{"compound": "Gd-Pt-Tl compound Gd3Pt2Tl3", "space_group": "P-62m, hexagonal", "method": "r2SCAN", "calculated energy gap including spin-orbit interaction [eV]": 0.00}
{"compound": "Cu2ZrTeS2", "space_group": "C2/m, monoclinic", "method": "r2SCAN", "stiffness coefficient c11 [GPa]": 105, "stiffness coefficient c12 [GPa]": 32.4, "stiffness coefficient c13 [GPa]": 26.1, "stiffness coefficient c22 [GPa]": 99.4, "stiffness coefficient c23 [GPa]": 17.6, "stiffness coefficient c33 [GPa]": 55.7}
{"compound": "Pb4FeSb6S14", "space_group": "P2_1/c, monoclinic", "method": "r2SCAN", "T_MF [K]": 72, "Θ_CW [K]": 72, "width of the magnon spectrum [meV]": 19}
{"compound": "barium zinc silicide (Ba3Zn3Si2)", "space_group": "Cmcm, orthorhombic", "method": "r2SCAN", "ε′(633 nm)": 1.2, "imaginary relative permittivity (2nk) at 633 nm": 14}
{"compound": "cesium platinum neptunium sulfide (CsPtNpS3)", "space_group": "Cmcm, orthorhombic", "method": "r²SCAN+rVV10", "unsigned on-site spin magnetic moment (Pt, w/ SOC) [μ_B]": 0.22, "unsigned on-site spin magnetic moment (Np, w/ SOC) [μ_B]": 2.76, "total spin magnetization with SOC [μB per formula unit]": 2.42}
{"compound": "V-Pd-Pt compound V5PdPt4", "space_group": "P4/mmm, tetragonal", "method": "r2SCAN", "plasma frequency [eV]": 4.07, "√⟨v_F²⟩ [×10⁵ m/s]": 3.64, "electrical resistivity times electron MFP [×10⁻¹⁶ Ω m²]": 11.6, "ω_p,min [eV]": 3.86, "max. plasma freq. [eV]": 4.17, "resistivity–mean free path product along the best axis [×10⁻¹⁶ Ω m²]": 10.7}
{"compound": "AgCrP2Se6", "space_group": "C2, monoclinic", "method": "r²SCAN+rVV10", "site-averaged Cr spin moment (incl. induced contributions) [μ_B]": 3}
{"compound": "manganese gold sulfide (Mn2AuS4)", "space_group": "Fd-3m, cubic", "method": "r2SCAN", "cell volume per atom [Å³/atom]": 19}